DFT-PBE gives defect chalcopyrite cadmium selenogallate (-0.5% (001) biaxial strain) a directional harmonic mean hole mass ⟨1/mh*⟩⁻¹ of 0.308 m₀, a strain energy per atom of 0.231 meV per atom and an average in-plane stress (σxx + σyy)/2 (tensile > 0) of -0.201 GPa.

rSCAN predicts that monoclinic Ge1 O8 Si2 Sn1 (space group Pm) has a directional harmonic mean hole mass ⟨1/mh*⟩⁻¹ of 1.443 m₀.

BLYP predicts that rhombohedral Al1 Ga1 In3 N5 (space group R3m) (remark: doubtful: the gap is so narrow that the bands may be inverted) has a directional harmonic mean hole mass ⟨1/mh*⟩⁻¹ of 0.140 m₀.

PBE+D3(BJ) predicts that tetragonal Al1 Cu2 Ga1 Te4 (space group I-4) (under uniaxial strain of +1.2% in the [100] direction) has a directional harmonic mean hole mass ⟨1/mh*⟩⁻¹ of 0.121 m₀.

DFT (LDA) gives monoclinic Ge5 N8 Si1 (space group Pm) (+1.2% (001) biaxial strain) a directional harmonic mean hole mass ⟨1/mh*⟩⁻¹ of 1.415 m₀.

DFT-PBE predicts that Zn2ScAl3O8 (space group Cm) (remark: doubtful) has a directional harmonic mean hole mass ⟨1/mh*⟩⁻¹ of 2.120 m₀.

DFT-PBEsol gives AlScTa2O8 (space group P2) a directional harmonic mean hole mass ⟨1/mh*⟩⁻¹ of 1.918 m₀.

DFT-PBEsol predicts that monoclinic Al1 B1 N4 Sc2 (space group Cm) (remark: doubtful) has a directional harmonic mean hole mass ⟨1/mh*⟩⁻¹ of 0.908 m₀.

DFT-PBE gives orthorhombic Mo1 O9 W2 (space group Cmmm) ((001) in-plane biaxial strain of +3.6%, no out-of-plane cell relaxation) (remark: doubtful: the gap is so narrow that the bands may be inverted) a directional harmonic mean hole mass ⟨1/mh*⟩⁻¹ of 2.004 m₀.

DFT-PBEsol predicts that monoclinic Hf1 O4 Sn1 (space group P21/m) (remark: doubtful) has a directional harmonic mean hole mass ⟨1/mh*⟩⁻¹ of 4.121 m₀.

DFT-PBE predicts that rhombohedral zinc tin trioxide (space group R3c) (+1.5% [0001] uniaxial strain, lateral dimensions fixed) (remark: doubtful) has a directional harmonic mean hole mass ⟨1/mh*⟩⁻¹ of 2.195 m₀.

PBE+D3(BJ) gives orthorhombic Ge2 O8 Si1 Sn1 (space group Imm2) a directional harmonic mean hole mass ⟨1/mh*⟩⁻¹ of 1.334 m₀.